Computed values

- SnBiSbTe4 [R3m, No. 160], nanosheet, 1 ML: r2SCAN+rVV10 (remark: doubtful: it includes the strain energy of another functional's geometry) energy of formation -0.19 eV per atom